Computed values

crystal, space group, system, theory, remark, result
gas-phase dissociative ionization e⁻ + BCl3(OMe2) → BCl3⁺ + Me2O + 2 e⁻, -, -, r²SCAN-D4//ωB97X-D3(BJ), not checked against measurements, thermochemical threshold energy at 0 K 11.60 eV
polar orthorhombic (Pca21) Hf0.5Zr0.5O2 with Sm on 18.8% of the cation sites and compensating vacancies on 4.69% of the O sites, -, "stress-free, one quasi-random Hf13Zr13Sm6O61 cell", r2SCAN, not checked against measurements; the polar phase is strongly distorted; a more distorted form of the stress-free polar phase is lower, lattice constant a 5.284 Å; lattice constant b 5.164 Å; lattice constant c 5.177 Å
"fluorinated bixbyite In2O3(111), 3.4 bridging F nm⁻², after 1.1 O nm⁻² were each replaced by 2 F", -, "reaction O(surface) + F2(g) → 2 F(surface) + 1/2 O2(g), A = 1.78 nm² per surface cell", rev-vdW-DF2//r²SCAN+rVV10, not checked against measurements, mean reaction energy (from zero up to this coverage) -4.16 eV
hydroxyl-covered α-Al2O3(0001) surface bearing 15.3 bridging OH groups nm⁻², -, "reaction O-H* + O-MoF5* → (O)2MoF4* + HF (later ligand exchange; following O-H* + MoF6 → O-MoF5* + HF; the grafted Mo is bonded to one O of the surface), lateral cell area of 1.37 nm²", ωB97M-V//r²SCAN+rVV10, r2SCAN+rVV10 missed its lab check on barriers; a higher saddle may lie on the way; a lower path may exist, activation barrier 1.58 eV; reverse barrier (from the adsorbed products) 1.08 eV
bare Ru(0001) slab, -, "tetrakis(dimethylamido)hafnium adsorbed on a full inhibitor layer of acetylacetone (enol) (bound by Hacac → C5H7O2* + ½ H2; 2.5 per nm²), less one molecule per cell,, surface cell area 1.57 nm², p = 10 Pa", transition-state theory on optB88-vdW//r²SCAN+rVV10, not checked against measurements; with estimated vibrations, "log10 of the equilibrium fractional coverage by the intact molecule, ignoring reactions (250 °C) -5.5"
Al_Se in free-standing monolayer 2H-WSe2, -, -, r²SCAN+rVV10 + SOC, such values missed their lab check, transition level above valence band (+1/0) -0.40 eV; transition level below conduction band (+1/0) 1.81 eV; transition level relative to the vacuum level (+1/0) -5.49 eV; transition level above valence band (0/-1) 0.73 eV; transition level below conduction band (0/-1) 0.68 eV; transition level relative to the vacuum level (0/-1) -4.36 eV
SiHF3 adsorbed on Si-terminated MnP-type RhSi(011) (axes b < a < c), -, -, optB88-vdW//rev-vdW-DF2, the same calculation in rev-vdW-DF2 missed its lab check, "adsorption energy (negative if bound) -0.31 eV; formation energy (against HF(g), SiH4(g) and H2(g)) -4.38 eV"
gaseous SiH(NH2), -, name: amidohydridosilicon, CCSD(T)//ωB97X-D3(BJ), not checked against measurements, vertical ionization energy 8.87 eV; adiabatic ionization energy 8.49 eV
an O vacancy with added N near the interface of orthorhombic Hf0.5Zr0.5O2(100) on amorphous SiO2, -, 0.3 Å into the orthorhombic Hf0.5Zr0.5O2 from interface 1, HISS, one site in one model; a metastable level in HSE06; includes a wider rearrangement of the stack; the same calculation in HSE06 missed its lab check, transition level above valence band of orthorhombic Hf0.5Zr0.5O2 (+3/+2) 2.83 eV; transition level above valence band of orthorhombic Hf0.5Zr0.5O2 (+2/+1) 2.65 eV; transition level above valence band of orthorhombic Hf0.5Zr0.5O2 (+1/0) 2.77 eV
"(-111) surface of monoclinic ZrO2, bare at first, then loaded with 6.8 HCl per nm²", -, A = 1.33 nm² per surface cell, r²SCAN+rVV10, "a rebuilt layer, which a real surface needn't reach; from a provisional projection", mean H-O ICOHP (added H bonded to 1 O) -8.71 eV; mean H-O bond order ICOBI (added H bonded to 1 O) 0.69
ZnInGaO4, R3m, ordered model, PBEsol, -, on-site force constant of Zn (softest direction) 10.0 eV/Å²; on-site force constant of Zn (intermediate direction) 10.0 eV/Å²; on-site force constant of Zn (stiffest direction) 10.7 eV/Å²
Ta substituting for one Ni atom at a depth of 0.7 Å in Si-terminated NiSi2(111), -, -, rev-vdW-DF2, this method missed its lab check on pure metals, "substitution energy (Ta taken from solid Ta, Ni returned to ferromagnetic solid Ni) 1.78 eV"
TiN(100) (clean surface), -, "reaction [CH3O]* + Ru(tmm)(CO)3 → [CH3O]Ru(tmm)(CO)2* + CO (Ru(tmm)(CO)3 = tricarbonyl(trimethylenemethane)ruthenium) at a full inhibitor layer of trimethoxy(propyl)silane (bound by Si(nPr)(OMe)3 → SiC5H13O2* + CH3O*; 1.7 per nm²), surface cell area 1.78 nm², p = 10 Pa", transition-state theory on r²SCAN+rVV10, "not checked against measurements; from a constrained structure, not a true saddle; its electronic state is in doubt; the constraint may raise the top; with estimated vibrations", Arrhenius activation energy of the reaction from the adsorbed state (250 °C) 2.20 eV; log10 of the prefactor of the reaction from the adsorbed state in s⁻¹ (250 °C) 13.2; log10 of the rate constant of the reaction from the adsorbed state in s⁻¹ (250 °C) -8.1
amorphous Ta2O5 with 4.7 OH/nm², -, "reaction [C6H5N]H* + Ru(EtCp)2 → [C6H5N]Ru(EtCp)* + EtCpH (Ru(EtCp)2 = bis(ethylcyclopentadienyl)ruthenium) at a full inhibitor layer of aniline (bound by aniline + OH* → C6H6N* + H2O; 3.9 per nm²), surface cell area 1.27 nm², p = 10 Pa", transition-state theory on rev-vdW-DF2//r²SCAN+rVV10, not checked against measurements; a higher saddle may lie on the way; a spectator ligand has slipped on or left its metal; an unconfirmed saddle; one patch of a glass that a learned potential made; the separated products may be too high; the slab has a lower form; with estimated vibrations, "log10 of the net rate per site in s⁻¹, ignoring competing reactions (150 °C) -40.8; log10 of the net rate per site in s⁻¹, ignoring competing reactions (250 °C) -33.5; log10 of the net rate per site in s⁻¹, ignoring competing reactions (350 °C) -28.5"
isolated slab with 6 metal-atom layers built from bulk P42/nmc HfO2 in the (101) orientation, -, "indexed to lattice parameters 3.6, 3.6 and 5.2 Å, clean slab, each 45 Å² surface cell containing 1 O vacancy and 2 Dy on second-cation-layer Hf sites", r²SCAN on r²SCAN+rVV10 geometries, not checked against measurements; the doped film is only metastable, solution energy (taking up bixbyite Dy2O3 and giving off monoclinic HfO2) -0.712 eV per Dy; change on doping in the vacuum-level step (face near the dopants minus far face) -1.13 eV
Br* + NH3* → HBr* + NH2* on Al-terminated Al3Ta(110), -, -, RPBE//rev-vdW-DF2, a lower minimum lies just before the saddle, activation barrier from the separately adsorbed reactants 1.47 eV
"bare WC(0001), ending in W", -, "MoCl5 adsorbed on a full inhibitor layer of aniline (bound by aniline → C6H6N* + ½ H2; 3.4 per nm²), surface cell area 0.88 nm², p = 10 Pa", transition-state theory on optB88-vdW//r²SCAN+rVV10, "not checked against measurements; each molecule is taken to wait as the bound ion; the adsorbed precursor is ionized, so this holds only at about one per cell; with estimated vibrations", "log10 of the equilibrium fractional coverage by the intact molecule, ignoring reactions (400 °C) 0.0"
"bare CoSi2(111), ending in a Si-Co-Si trilayer", -, "surface Co atom (bonded to 6 Si, and to O and Mo of the adsorbate; 0.5 Å below the adsorbate-free surface's top heavy atom; one of 2 alike) beside intact adsorbed MoO2Cl2, coverage 0.91 per nm²", RPBE ΔSCF on r²SCAN+rVV10 geometries, "its lab check passed, but had no case like this; partly dissociated, with a bond stretched by over 18%", core-level Co 2p3/2 binding-energy shift (relative to the substrate's own line) -0.08 eV
the gas-phase dissociation NbF2Cl2 → NbF2Cl + Cl, -, -, CCSD(T)//ωB97X-D3(BJ), not checked against measurements, bond dissociation energy at 0 K 4.05 eV
the reactant complex of the gas-phase ligand exchange MoO2Br2 + Al(CH3)3 → MoO2(CH3)Br + Al(CH3)2Br, -, singlet, r²SCAN-D4//ωB97X-D3(BJ), not checked against measurements, enthalpy at 298 K relative to the separated reactants -50.7 kJ/mol
reaction Ru(tmm)(CO)3* → Ru(CH2C(CH)CH2)(CO)3* + H* on Al-terminated RuAl(100) precovered with 1.9 tmm per nm², -, "1.61 nm² cell, tmm: trimethylenemethane", harmonic transition-state theory on RPBE//rev-vdW-DF2, "any barrier to entering the layer is left out; may be too fast, as any rise to the separated fragments isn't counted", "log10 of the reaction probability per collision from the gas (300 °C, if the layer doesn't block it) -16.8"
gaseous CH3SiH(O)CH3, -, -, ωB97M-V//ωB97X-D3(BJ), not checked against measurements, adiabatic ionization energy (the cation is rearranged) 5.09 eV
CH2CCHCCH* on Al/Rh-terminated RhAl(110), -, -, r²SCAN+rVV10//rev-vdW-DF2, the same calculation in rev-vdW-DF2 missed its lab check, adsorption energy (negative if bound) -3.69 eV; formation energy (against CH4(g) and H2(g)) 6.65 eV
anatase TiO2:Si (1 Si_Ti per 8 f.u.), -, "(101) film at -2% biaxial strain, space group Cm, the ideal anatase cell's axes", LDA, the same calculation in r2SCAN+rVV10 missed its lab check; r2SCAN+rVV10 missed a lab check of how strain shifts anatase's soft mode, soft-mode frequency along a 276 cm-1; soft-mode frequency along b 280 cm-1; soft-mode frequency along c 385 cm-1; soft-mode share of the ionic permittivity along a 0.16; soft-mode share of the ionic permittivity along b 0.24; soft-mode share of the ionic permittivity along c 0.39
otherwise clean Si(001) surface in its 2×1 reconstruction under +1.5% in-plane strain, -, "reaction BH2* → BH* + H* (decomposition of an adsorbed fragment; the group's H moves to a surface Si atom that is three or more bonds from its site, and its B atom bonds to a surface Si atom that is two bonds from its site) at the two atoms of one dimer (Si-BH2 and Si-H), lateral cell area of 2.44 nm²", r²SCAN+rVV10, a bare dimer is flat rather than buckled in some state; on this stretched face a flat dimer may be lower; other bonds change too; the surface rearranged as it relaxed, H-Si distance at the transition state (a bond that the reaction forms) 1.68 Å; B-Si distance at the transition state (a bond that the reaction forms) 3.65 Å; B-H distance at the transition state (a bond that the reaction breaks) 1.85 Å; lower bound on the transition state's imaginary frequency 1112 cm-1
reaction MoF5(gas) + 5/4 CH3OH(gas) ⟶ Mo(solid) + 5/4 CO(gas) + 5 HF(gas), -, -, RPBE//rev-vdW-DF2, "this method missed its lab check, putting depositions too far uphill", electronic reaction energy 2.46 eV; reaction free energy with each gas at 1 bar (200 °C) -0.20 eV; reaction free energy with each gas at 1 bar (300 °C) -0.71 eV; reaction free energy with each gas at 1 bar (400 °C) -1.22 eV
YRh2Ge2, I4/mmm, r2SCAN structure, PBEsol + Boltzmann transport with a constant mean free path, the same calculation in r2SCAN missed its lab check; a component's sign depends on the scattering that is assumed, ordinary weak-field Hall coefficient at 295 K (negative if electron-like) (field along a) 4.39 ×10⁻¹⁰ m³/C; ordinary weak-field Hall coefficient at 295 K (negative if electron-like) (field along c) -1.93 ×10⁻¹⁰ m³/C; ordinary weak-field Hall coefficient at 295 K (negative if electron-like) (averaged over directions) 2.29 ×10⁻¹⁰ m³/C
tetragonal rutile SnO2, -, "Mg substitutional on Sn, charge 0, spin 1, about C2v symmetry, nucleus: Mg with 6 O at 2.01 to 2.22 Å, part of the defect, 2.22 Å from the atom with the most spin", r²SCAN on HSE06 geometries, -, quadrupole coupling eQVzz/h of ²⁵Mg 6.77 MHz; net spin on the atom (in its Voronoi cell) -0.009 electrons
reaction CpH* → (Cp)* + H* on Ni-terminated δ-Ni2Si(100) (axes b < a < c), -, -, optB88-vdW//rev-vdW-DF2, the same calculation in rev-vdW-DF2 missed its lab check, activation barrier from the adsorbed reactant 1.16 eV; energy of the transition state relative to the gas-phase reactant -0.91 eV
amorphous HfO2 with 6.7 OH/nm², -, "reaction HexSH → C6H13S* + H* (by S-H scission; HexSH = hexanethiol), slab cell with a surface area of 1.19 nm²", HSE06-D3(BJ)//r²SCAN+rVV10, not checked against measurements; one patch of a glass that a learned potential made; other bonds change too, reaction energy (from the separated reactants to the adsorbed products) -1.18 eV
AlCl3 adsorbed on AlN(0001) with 3/4 ML F (three F per four top Al atoms), -, "adsorbed as the whole molecule, 1.00 per square nanometre", r²SCAN+rVV10, "partly dissociated, with a bond stretched by over 18%; the slab has an unscreened polarization field; at best metastable, as a reacted form is lower in r2SCAN+rVV10; a bond of the surface opens", deformation energy of the surface 2.00 eV; deformation energy of the adsorbate 2.39 eV; interaction energy of the deformed adsorbate and surface -8.18 eV; nonlocal dispersion term of the adsorption energy -0.40 eV; zero-point energy change on adsorption 0.05 eV; highest harmonic wavenumber of the adsorbate 700 cm-1
Ti adsorbed on free-standing single-layer 2H-MoSe2, -, -, HSE06, "such sites, shapes and spins missed their lab check", "height of the Ti atom above the sheet's outer atomic plane (charge +1) 1.65 Å; Bader charge of the Ti atom (charge +1) 1.11 e; net spin moment (charge 0) 0.0 μB; distance from the Ti atom to its nearest neighbour, Se (charge 0) 2.26 Å; Bader charge of the Ti atom (charge 0) 1.38 e"